Computed values

ordered WSe₁.₅S₀.₅ [R3m], (0001)-oriented surface by r2SCAN => surface energy per unit area 0.0 J/m^2
Ba₅Ru₂O₉(O₂) [C2/c] by r²SCAN+rVV10 => heat of formation -2.3 eV atom⁻¹
Al₂VTe₄ [P3̄m1] by r²SCAN+rVV10 => compression modulus 31 GPa
Sn3GeS8 [P-3m1] by r²SCAN+rVV10 => V/N 22 A^3/atom
Cs₂ZrO₃ [Cmme] by r²SCAN+rVV10 => heat of formation -2.6 eV atom⁻¹
Mo₅TcGe₆Si₆ [Cmm2] by r2SCAN => compression modulus 186 GPa
Ni₃Cu₆Ag₂Au₂Al₆ [I4/mmm] by r2SCAN => ρ 8.80 g/cm3, energy relative to competing phases 29 meV/atom, cohesive energy of the solid 4.09 eV atom⁻¹, DOS at E_F 0.30 per eV per atom
RbTa₂W₂N₅ [P6̄m2], (0001)-oriented surface by r2SCAN => work function 2.2 eV
WAlCN [P6₃mc] by DD-RSH-CAM with spin-orbit coupling => calculated VBM–CBM gap 0.8 eV
LiScSi [F4̄3m] by r2SCAN => ρ 2.15 g/cm3, energy relative to competing phases 162 meV/atom, cohesive energy of the solid 3.87 eV atom⁻¹
Li₃GaO₃ [R3̄] by r²SCAN+rVV10 => shear elastic modulus 71 GPa, Young's modulus (Y) 179 GPa
CsKLi₄Se₂S [C2/m] by HSE06 => V/N 23 A^3/atom
Li₄Co₂Al₅ [Cmcm], (0 1 0)-oriented surface by r2SCAN => surface energy per unit area 0.5 J/m^2
LiCa₇Te₈F₄₈ [I4mm], (0 0 1)-oriented surface by r2SCAN (remark: may be polar) => surface energy per unit area 0.2 J/m^2
Fr₂Sc₄O₇ [P2₁/c] by r²SCAN+rVV10 => ρ 5.96 g/cm3, energy relative to competing phases 25 meV/atom
CaBe₂SiO₅ [P31c] by r2SCAN => heat of formation -2.9 eV atom⁻¹
MgMn2P2 [P-3m1] by r2SCAN => ρ 3.75 g/cm3, energy relative to competing phases -10 meV/atom, cohesive energy of the solid 3.64 eV atom⁻¹
CaW₄Ru₄₅Os₆ [P6̄m2] by r2SCAN => V/N 14 A^3/atom
InMo₃O₆ [P6̄2m] by r2SCAN => heat of formation -1.8 eV atom⁻¹
La₅Nd₂O₁₀ [P6₃/mmc] by r2SCAN => heat of formation -3.6 eV atom⁻¹
Hf₃SnC₂Sb [R3m] by r2SCAN => shear elastic modulus 28.8 GPa, Young's modulus (Y) 74.2 GPa
Al2Ge2O7 [Fdd2] by a search for surface states (r²SCAN) => calculated total extent of surface states into the band gap 0.44 eV, calculated energy by which filled surface states extend into the bandgap 0.44 eV, calculated extension of empty surface states into the gap from the conduction band edge 0.00 eV
CaP₂O₆N₂H₆ [P2₁/c], (1 1 0)-oriented surface by r²SCAN+rVV10 => ionization potential 6.4 eV
Co4Ru2OsGa5 [P4/mmm] by r2SCAN => heat of formation -0.2 eV atom⁻¹
ordered Hg₀.₇₅Zn₀.₂₅Se [I4̄2m], (1 0 2)-oriented surface by r²SCAN+rVV10 => surface energy per unit area 0.4 J/m^2
TlBaZr₂O₆ [Fm3̄m] by r2SCAN => V/N 15 A^3/atom
Li6Nb2O7 [P-1] by r2SCAN => calculated VBM–CBM gap 0.4 eV
H8Si9C4O15F6 [P1] by HSE06 => calculated VBM–CBM gap 5.6 eV
Rb5SnO3 [C2/m], (011) surface by r²SCAN+rVV10 => surface energy per unit area 0.3 J/m^2
In₈Ga₁₆AsN₂₃ [Pm] by a calculation of effective masses (r²SCAN on HSE06's structure, without spin-orbit coupling) => energy separation between the VBM and the opposite-spin valence band edge 0.00 eV
Rb₄AsCl₃ [P2₁], (1 0 2̄)-oriented surface by r²SCAN+rVV10 => surface energy per unit area 0.2 J/m^2
Cs₂Th₂As₃ [R3̄m] by rev-vdW-DF2 => V/N 39 A^3/atom